Calculated properties

[r²SCAN+rVV10] Nb(110) with 0.8 Br per nm² on its terrace, etch step *NbBr3 + *Br → NbBr4(g) (the Nb is an adatom, and takes Br from the terrace), 1.23 nm² cell (remark: not checked against measurements): energy change of the surface reaction up to the adsorbed products, without desorption = 0.28 eV, energy change to the adsorbed product in its lowest-energy binding mode found = 0.20 eV
[PBE0-D3(BJ)//ωB97X-D3(BJ)] the gas-phase dissociation Ta(O)Me2 → Ta(O)Me + CH3 (remark: not checked against measurements): energy required to break the bond at T = 0 K = 3.36 eV